tetragonal Zn2PBr in I-42d, no. 122 | AM05 | conduction-band effective mass 0.16 m_0
Ga3AlAs4 in P3m1, N substituting for As (site 6 of 8), 1 in 24 | r²SCAN | substitutional energy 0.88 eV
orthorhombic Ta2AlC in Cmcm, no. 63 | HSE06 | calculated E_gap 0.00 eV [experiment: Ta2AlC (211 MAX phase, P63/mmc): band gap 0 eV (a metal, no gap)]
cubic LiLaNiSn in F-43m, no. 216 | MACE-MPA-0 (machine-learned potential) | mean atomic volume 19.6 Å³/atom
orthorhombic Sc3FeC3 in Cmcm, no. 63 | PBEsol | lattice parameter a 7.967 angstrom | cell length b 9.528 angstrom | unit-cell edge length c 4.638 angstrom
tetragonal Nb3B2 in P4/mbm, no. 127 | r2SCAN+SOC (remark: doubtful: it includes the strain energy of another functional's geometry) | ΔEf -0.72 eV per atom
triclinic ZrTi4VN6 in P1, no. 1 | HSEsol | mean density of states in a window of roughly ±0.4 eV centred on EF 0.309 states/eV per atom
InBi in I4/m | PBEsol | mean density of states in a window of roughly ±0.2 eV centred on EF 0.529 states/eV per atom
TaNbP2 in C2 | BEEF-vdW | ΔEf -0.96 eV per atom
rhombohedral SbAs3P12 in R3m, no. 160 | r2SCAN+D3(BJ) (remark: doubtful: it includes the strain energy of another functional's geometry) | alloy formation enthalpy from the R3m parent compounds AsP3 and SbP3 3.875 meV/atom
Rb2CaCl2I2 in I4/mmm, (100) surface, 13.3 Å film | HSE06 | calculated E_gap 4.64 eV
InGaP2 in Cm | r²SCAN | ΔEf -0.42 eV per atom